Computed values

Al<sub>6</sub>Fe<sub>5</sub>Mn (Cmmm, #65)
functional: SevenNet-0 (machine-learned potential)
volume: 12.0 Å³ per atom

Pt<sub>3</sub>Pd<sub>5</sub>Ru (Imm2, #44)
functional: DFT-LDA
remark: doubtful
net moment: 0.00 μB per atom

Pt<sub>3</sub>Pd<sub>2</sub>Co<sub>4</sub>Fe (Pmm2, #25)
functional: PET-OMat-S (machine-learned potential)
volume: 13.5 Å³ per atom

D022 VPd3 (I4/mmm), Fe substituting for Pd (site 2 of 2), 1 in 24
functional: DFT (r2SCAN)
remark: doubtful: the cells may be in different spin or electronic states, so their differences needn't come from the stated change
lattice constant a: 3.871 Å
lattice constant c: 7.741 Å
mean distance from the doped site to its 12 nearest neighbours: 2.707 Å
change in volume per atom: 0.337 %

Co<sub>3</sub>MoNb<sub>3</sub> (P6mm, #183)
functional: DFT-LDA
remark: doubtful: it includes the strain energy of another functional's geometry
energy of mixing from Mo4Co3 and Nb4Co3 in the P6/mmm structure: -38.30 meV/atom

ZnBa<sub>2</sub>, thin (110)-oriented layer, with a thickness of about 12 Å
functional: DFT (PBEsol)
density of states within about 0.2 eV of the Fermi level: 1.087 states/eV per atom

Zn<sub>4</sub>PdY (F-43m, #216)
functional: r²SCAN+SOC
density of states within about 0.4 eV of the Fermi level: 0.516 states/eV per atom

K<sub>2</sub>P<sub>3</sub> (Fddd, #70), strontium incorporated on the potassium sublattice (8-fold site), 1 in every 16 substituted
functional: DFT (r2SCAN)
lattice constant a: 8.246 Å
lattice constant b: 14.81 Å
lattice constant c: 18.52 Å
mean distance from the doped site to its 8 nearest neighbours: 3.301 Å
change in volume per atom: -1.936 %